Computed values

Within DFT-PBEsol, the band of the O-H stretch of weakly hydrogen-bonded OH bonded to Si (3 modes per cell) at the reacting site after the step O-H* + HfCl4 → O-HfCl3* + HCl on amorphous SiO2 with 4.1 OH per nm² (1.5 nm² cell) (remark: not checked against measurements; one small patch, and a learned potential made the glass; the product may have lower forms; rough, from few k-points) is found to have an IR band intensity per simulation cell (sum over both field directions parallel to the surface) of 970 km/mol.
Within DFT-PBEsol, the band of the O-H stretch of OH bonded to two Al (the higher in wavenumber of 2 such; 3 modes per cell) at the reacting site before the step O-H* + SiMe3Cl → O-SiMe3* + HCl on hydroxylated α-Al2O3(0001), with 15.3 bridging OH per nm² (1.4 nm² cell) (remark: not checked against measurements) is found to have an IR intensity per cell with the field normal to the surface of 35 km/mol.
The band of the Si-H stretch of SiH bonded to three Si (3 modes per cell) at the reacting site after the step Si-H* + SiCl4 → Si-SiCl3* + HCl on Si(100)-(2×1), with one H on each dimer atom (1.2 nm² cell) was studied in DFT-PBEsol (remark: not checked against measurements; the product may have lower forms; rough, from few k-points), where its IR band intensity per simulation cell (sum over both field directions parallel to the surface) equals 42 km/mol.
Within rev-vdW-DF2, the band of the N-H stretch of weakly hydrogen-bonded NH bonded to two Si (one mode per cell) at the reacting site after the step N-H* + SiH3(NiPr2) → N-SiH3* + HNiPr2 on β-Si3N4(0001) with 6.0 NH2 and 6.0 NH per nm² (1.5 nm² cell) (remark: not checked against measurements; the product may have lower forms) is found to have an IR intensity per cell with the field normal to the surface of 14 km/mol.
The band of the rock of CH3 bonded to N (the 3rd highest in wavenumber of 3 such; 2 modes per cell) at the reacting site after the step O-H* + SiMe2(NMe2)2 → O-SiMe2(NMe2)* + HNMe2 on hydroxylated monoclinic HfO2(-111) slab carrying 2.3 bridging and 2.3 terminal OH groups per square nanometer (lateral cell size 1.3 nm²) was studied in r2SCAN+rVV10 (remark: not checked against measurements; the product may have lower forms), where its IR intensity per cell with the field normal to the surface equals 1.1 km/mol.